Computed values

Within r²SCAN, defect chalcopyrite zinc thiogallate in I-4 (at 300 K) is found to have a phonon thermal conductivity of 15 W/(m·K), a κ_lat without phonon-isotope scattering of 16 W/(m·K), a κ_lat (grain size 100 nm) of 6.0 W/(m·K), a lattice heat diffusivity of 8.7 mm²/s, a C_V of 1.76 MJ/(m³ K) and an anharmonic phonon line width in % of frequency (heat-capacity-weighted average) of 0.84. O2 Rb1 Sm1 in R-3m (at 600 K) was studied in r²SCAN, where its phonon thermal conductivity equals 2.9 W/(m·K), its κ_lat without phonon-isotope scattering equals 2.9 W/(m·K), its κ_lat (grain size 100 nm) equals 2.5 W/(m·K), its lattice heat diffusivity equals 1.3 mm²/s, its C_V equals 2.21 MJ/(m³ K) and its anharmonic phonon line width in % of frequency (heat-capacity-weighted average) equals 5.3. Within r²SCAN+U+rVV10, Cr1 F8 In2 Ti1 in P-1 (at 300 K) is found to have a phonon thermal conductivity of 1.5 W/(m·K), a κ_lat without phonon-isotope scattering of 1.5 W/(m·K), a κ_lat (grain size 100 nm) of 1.4 W/(m·K), a lattice heat diffusivity of 0.59 mm²/s, a C_V of 2.49 MJ/(m³ K) and an anharmonic phonon line width in % of frequency (heat-capacity-weighted average) of 6.3. Na2MgSn in P63/mmc (at 300 K) was studied in r²SCAN, where its phonon thermal conductivity equals 2.4 W/(m·K), its κ_lat without phonon-isotope scattering equals 2.4 W/(m·K), its κ_lat (grain size 100 nm) equals 1.8 W/(m·K), its lattice heat diffusivity equals 1.7 mm²/s, its C_V equals 1.44 MJ/(m³ K) and its anharmonic phonon line width in % of frequency (heat-capacity-weighted average) equals 2.9. Within r²SCAN+rVV10, berndtite (tin disulfide) in P-3m1 (at 600 K) is found to have a phonon thermal conductivity of 5.4 W/(m·K), a κ_lat without phonon-isotope scattering of 5.5 W/(m·K), a κ_lat (grain size 100 nm) of 3.8 W/(m·K), a lattice heat diffusivity of 3.1 mm²/s, a C_V of 1.75 MJ/(m³ K) and an anharmonic phonon line width in % of frequency (heat-capacity-weighted average) of 4.1. Within r²SCAN, Al1 C1 O1 Sc1 in P63mc (at 600 K) is found to have a phonon thermal conductivity of 12 W/(m·K), a κ_lat without phonon-isotope scattering of 12 W/(m·K), a κ_lat (grain size 100 nm) of 8.3 W/(m·K), a lattice heat diffusivity of 3.6 mm²/s, a C_V of 3.24 MJ/(m³ K) and an anharmonic phonon line width in % of frequency (heat-capacity-weighted average) of 2.3. RbNa2BO3 in Pmmn (at 300 K) was studied in r²SCAN, where its phonon thermal conductivity equals 2.6 W/(m·K), its κ_lat without phonon-isotope scattering equals 2.6 W/(m·K), its κ_lat (grain size 100 nm) equals 2.2 W/(m·K), its lattice heat diffusivity equals 1.1 mm²/s, its C_V equals 2.29 MJ/(m³ K) and its anharmonic phonon line width in % of frequency (heat-capacity-weighted average) equals 3.6. monoclinic NaSbS2 in C2/c (at 300 K) was studied in r²SCAN, where its phonon thermal conductivity equals 1.4 W/(m·K), its κ_lat without phonon-isotope scattering equals 1.4 W/(m·K), its κ_lat (grain size 100 nm) equals 1.2 W/(m·K), its lattice heat diffusivity equals 0.89 mm²/s, its C_V equals 1.60 MJ/(m³ K) and its anharmonic phonon line width in % of frequency (heat-capacity-weighted average) equals 5.1. germanium diphosphide in Pbam (at 300 K) was studied in r²SCAN+rVV10, where its lattice thermal conductivity κ_L in the a direction equals 8.1 W/(m·K), its lattice thermal conductivity κ_l in the b direction equals 2.6 W/(m·K) and its LTC along the c-axis equals 55 W/(m·K). Within r²SCAN+rVV10, Al1 Bi1 S3 in P21/c (at 300 K) is found to have a phonon thermal conductivity of 1.8 W/(m·K), a κ_lat without phonon-isotope scattering of 1.8 W/(m·K), a κ_lat (grain size 100 nm) of 1.2 W/(m·K), a lattice heat diffusivity of 1.1 mm²/s, a C_V of 1.57 MJ/(m³ K) and an anharmonic phonon line width in % of frequency (heat-capacity-weighted average) of 2.6. Within r²SCAN, Nb2 Ni1 Ru1 Sn2 in I-42d (at 300 K) is found to have a lattice thermal conductivity κ_L in the a direction of 13 W/(m·K), a lattice thermal conductivity κ_l in the b direction of 13 W/(m·K) and a LTC along the c-axis of 12 W/(m·K). Au1 F5 Pd1 in P-1 (at 300 K) was studied in r²SCAN, where its phonon thermal conductivity equals 2.3 W/(m·K), its κ_lat without phonon-isotope scattering equals 2.3 W/(m·K), its κ_lat (grain size 100 nm) equals 2.1 W/(m·K), its lattice heat diffusivity equals 0.99 mm²/s, its C_V equals 2.36 MJ/(m³ K) and its anharmonic phonon line width in % of frequency (heat-capacity-weighted average) equals 7.0.